Calculated properties

OH-covered wurtzite CoO(0001) (5.7 bridging OH/nm²) as a model for the native oxide on Co, reaction O-H* + Hf(NMe2)4 → O-Hf(NMe2)3* + HNMe2 (Hf(NMe2)4 = tetrakis(dimethylamido)hafnium) at a full inhibitor layer of butylphosphonic acid (bound by BuPO3H2 → PC4H10O3* + H*; 2.8 per nm²), less one molecule per cell,, in-plane cell area 1.40 nm²
functional: rev-vdW-DF2//r2SCAN+rVV10
remark: not checked against measurements; a product has no bond to the surface, and might desorb; this method nearly closes the oxide's gap
reaction energy (from the separated reactants to the adsorbed products): -1.70 eV
reaction energy (from the separated reactants to the separated products): -1.16 eV

amorphous HfO2 with 6.7 OH per 100 Å² of surface, reaction [C2H3O2]* + HfCpCl3 → Cl* + [C2H3O2]Hf(C5H5)Cl2* (HfCpCl3 = trichloro(cyclopentadienyl)hafnium) at a full inhibitor layer of acetic acid (bound by AcOH + OH* → C2H3O2* + H2O; 6.7 per nm²), less one molecule per cell,, 1.19 nm² slab cell, gas phase at 10 Pa
functional: transition-state theory on HSE06-D3(BJ)//r2SCAN+rVV10
remark: not checked against measurements; an unconfirmed saddle; one patch of a glass that a learned potential made; other bonds change too; the product can fall back, so it assumes a further step that takes 1 s; with estimated vibrations
log10 of the net rate per site in s⁻¹, ignoring competing reactions (150 °C): -11.2
log10 of the net rate per site in s⁻¹, ignoring competing reactions (250 °C): -11.0
log10 of the net rate per site in s⁻¹, ignoring competing reactions (350 °C): -11.6

clean ruthenium (0001) surface, reaction [C5H7O2]* + HfCp2Me2 → Me* + [C5H7O2]Hf(C5H5)2Me* (HfCp2Me2 = bis(cyclopentadienyl)dimethylhafnium) at a full inhibitor layer of acetylacetone (enol) (bound by Hacac → C5H7O2* + ½ H2; 2.5 per nm²), in-plane cell area 1.57 nm²
functional: r2SCAN+rVV10
remark: not checked against measurements; other bonds change too
transition-state energy (relative to the separated reactants): 0.05 eV
activation barrier (from the adsorbed state): 0.99 eV
reaction energy (from the separated reactants to the adsorbed products): -1.53 eV

clean cobalt (0001) surface, reaction C2H5O* → C2H5* + O* at a full inhibitor layer of ethanol (bound by EtOH → C2H5O* + ½ H2; 5.4 per nm²), in-plane cell area 1.47 nm²
functional: rev-vdW-DF2//r2SCAN+rVV10
remark: r2SCAN+rVV10 missed its lab check on layers' densities and losses
activation barrier: 1.32 eV